At the PBEsol ΔSCF on r²SCAN+rVV10 geometries level, a C atom (in C8H23HfN4; bonded to 3 H and N; C-N 1.45 Å; one of 2 alike) of the adsorbed product of the step O-Hf(NEtMe)3* + Me2NNH2 → O-Hf(NEtMe)2(NHNMe2)* + HNEtMe (earlier: Hf(NEtMe)4 binds at O-H and loses NEtMe as HNEtMe) on (101)-oriented α-cristobalite SiO2 with a single-silanol surface concentration of 4.9 × 10¹⁴ cm⁻² (adsorption density 0.61 nm⁻²) (remark: not checked against measurements; the product may have lower forms) shows a core-level C 1s binding-energy shift (relative to C bonded to 3 H and N in gaseous Me2NNH2, a mean over 2 such atoms) of -0.76 eV.

According to DFT (r2SCAN), Ca migration by the interstitial mechanism in cubic Y2O3 (space group Ia-3) (path: the lowest for long-range travel, charge +2) (remark: not checked against measurements) has a minimum eigenvalue of ΔP_ij = P_ij(saddle) − ⟨P_ij(ground state)⟩, averaged over orientations, P being the elastic dipole tensor (positive for expansion) of -5.0 eV, a ΔP_2 (ΔP_1 ≤ ΔP_2 ≤ ΔP_3), principal values of the saddle-point elastic dipole minus the orientation-averaged ground-state dipole, positive = expansive of 4.9 eV and a highest principal value of the activation elastic dipole tensor (saddle point minus orientation-averaged ground state, positive for expansion) of 15.6 eV.

At the DFT (r2SCAN) level, C on Hf's site near the interface of monoclinic HfO2(001) on amorphous SiO2 (0.4 Å into the monoclinic HfO2 from interface 2, at a site bonded to 7 O, Fermi level at the VBM of monoclinic HfO2, against graphite and hcp Hf) (remark: one site in one model; includes a wider rearrangement of the stack; its depth differs with its charge; not checked against measurements) shows a formation energy for a defect charge of -2 of 15.41 eV.

At the DFT (r2SCAN) level, Al_Zr-Si_Hf in HfZrO4 (space group Pc) (ordered alloy, ground-state structure in each charge state) (remark: not checked against measurements) shows a minimum principal component of the elastic dipole tensor, charge state -1, Fermi level at the valence band maximum (positive for expansion) of -19.6 eV, an elastic dipole tensor, middle principal component, q = -1, E_F at VBM, positive if the defect expands the lattice of -6.5 eV and a highest principal component of the elastic dipole tensor, P_max (charge state -1, Fermi level at the valence band maximum, positive for expansion of the host) of 0.9 eV.

At the DFT (r2SCAN) level, an O atom (bonded to 4 Zn; 3.76 Å from the defect) at an O vacancy (charge +2; the missing O was bonded to 4 Zn; nearest metals Zn at 2.1 Å, Zn at 2.4 Å, Zn at 2.5 Å, Zn at 3.1 Å and Zn at 3.2 Å) in a-In-Zn-O (cation ratio In:Zn = 1:5) (remark: not checked against measurements; a learned potential made the glass; includes a lasting rearrangement of the glass; without the cell's charged background, about 0.2 eV higher per unit of positive charge; with the core hole its sign may differ) shows an initial-state ΔBE(O 1s) vs. the O mean in the defect-free film of 0.11 eV and a defect-induced initial-state shift in the O 1s binding energy of the same atom of 0.02 eV.

According to hybrid DFT (HSE06), B on Al's site next to Ca on Al's site in wurtzite AlN (space group P63mc) (in its lowest form at each charge) (remark: not checked against measurements) has a change in defect formation energy at -1.5% volumetric strain under hydrostatic deformation, charge state 0 of 165 meV, a change in defect formation energy at +1.5% volumetric strain under hydrostatic deformation, charge state 0 of -167 meV, a strain-induced shift in formation energy under -2% in-plane biaxial strain on (001), charge state q = 0 of 414 meV, a strain-induced shift in formation energy under +2% in-plane biaxial strain on (001), charge state q = 0 of -506 meV, a formation energy at -1% strain under [100] uniaxial stress relative to the unstrained crystal, charge state 0, energetically most favourable orientation of -7 meV and a formation energy at +1% strain under [100] uniaxial stress relative to the unstrained crystal, charge state 0, energetically most favourable orientation of -133 meV.

At the DFT (r2SCAN) level, one carbon atom introduced into the amorphous W36Si14N50 structure (in one cell, at the most stable site, with nearby atoms Si 1.88, W 2.07, W 2.16, W 2.16, W 2.26 Å away) (remark: a most stable site has a host atom moved to another place, and a lower one may have been missed; a learned potential made the glass) shows a Bader charge Q_B of carbon of -1.78 e, an estimated partial volume per C atom of 3.1 Å3 and a max. host atom displacement (N moves most) of 2.67 Å.

According to RPBE//rev-vdW-DF2, the reaction Hf(NH2)Cp2* → HfCp2* + NH2* on Hf/N-terminated HfN(100) (remark: this method puts whole depositions too far uphill) has a reaction energy with each species adsorbed separately of 0.25 eV.

According to G0W0 from r²SCAN + r²SCAN relaxation energies, the point defect B_i in cubic Zn4SeS3 (space group P-43m) (ordered alloy) (remark: a lower state may be missing; the host's gap may be too narrow; not converged with the cell's size; not checked against measurements) has a (+/0) donor level above the valence band of 2.19 eV and a (0/−) acceptor level above the valence band of 2.88 eV.

According to HSE06 on r²SCAN geometries, an O atom (bonded to 2 In and 2 Zn; 3.72 Å from the defect) at interstitial H (charge +1; as a hydroxyl; nearest metals Zn at 2.3 Å, Zn at 2.3 Å, In at 2.5 Å, In at 2.6 Å and In at 2.7 Å) in a-In-Zn-O (cation ratio In:Zn = 5:1) (remark: such values missed their lab check; a learned potential made the glass) has a ¹⁷O QCC (C_Q) of 1.66 MHz.

According to DFT (PBEsol), the band of the Hf-O stretch of O bonded to Hf and Mo (mixed with the Mo-O stretch of OH bonded to Hf and Mo; Hf-O stretch of OH bonded to Hf and Mo; the higher in wavenumber of 2 such; one mode per cell) at the reacting site after the step O-H* + MoO2Cl2 → O-MoO2Cl* + HCl on a-HfO2 surface at a coverage of 6.7 OH/nm² (supercell cross-section 1.2 nm²) (remark: one small patch, and a learned potential made the glass; the product may have lower forms) has a mean length of the bonds involved in the stretch of 2.142 Å.

According to RPBE on r²SCAN geometries, an excess Cu atom in non-crystalline W4N (seeded in the largest open-volume sites and relaxed, site-averaged) (remark: the same calculation in r2SCAN missed its lab check; a learned potential made the glass; single hops understate the barrier to diffusion) has an energy barrier of the most facile single hop of 1.43 eV.

According to ωB97M-V//ωB97X-D3(BJ), the reactant complex of the gas-phase abstraction Cu(P(CH3)3)(acac) + Cl → Cu(P(CH2)(CH3)2)(acac) + HCl (doublet; acac: acetylacetonate) (remark: not checked against measurements) has an enthalpy relative to the separated reactants at 298 K of -228.8 kJ mol⁻¹.

According to HISS + transition-state theory with a kT/h prefactor, Si dangling-bond defect backed by Ge, O and Si, one each, near the interface of HfO2/SiO2 on Si0.5Ge0.5(001) strained to Si (0.7 Å into the Si0.5Ge0.5 from interface 1, the upper (001) face of Si0.5Ge0.5 against SiO2, total charge 0, reaction: Si-H → bare Si + H in a nearby bond) (remark: one path at one site in one model; the same calculation in HSE06 missed its lab check) has a log10 of the forward rate constant (s⁻¹) from the ZPE-corrected barrier at 125 °C of -29.5, a log10 of the forward rate constant (s⁻¹) from the ZPE-corrected barrier at 400 °C of -12.0, a common logarithm of the zero-point-corrected back-reaction rate in s⁻¹ at 125 °C of 1.6 and a common logarithm of the zero-point-corrected back-reaction rate in s⁻¹ at 400 °C of 6.5.

According to ωB97M-V//ωB97X-D3(BJ), the gas-phase ligand exchange Rh(C2H4)2(acac) + GeH4 → RhH(C2H4)2 + GeH3OC(CH3)(CHC(CH3)(O)) (acac: acetylacetonate) (remark: not checked against measurements; a far lower saddle may exist) has an enthalpy of the singlet transition state for step 1 of 2 relative to the separated reactants at 298 K of 33.5 kJ mol⁻¹.

At the r²SCAN+rVV10//rev-vdW-DF2 level, dissociation of adsorbed (CH3)2NNH2 into adsorbed N(CH3)2 and NH2 on Rh(111) with 1.9 cyclopentadienyl (Cp) per nm² already adsorbed (cell cross-section 1.57 nm^2) (remark: the same calculation in rev-vdW-DF2 missed its lab check on clean surfaces' barriers; the slab's lower magnetic state isn't used) shows an activation barrier relative to the adsorbed reactant of 0.37 eV.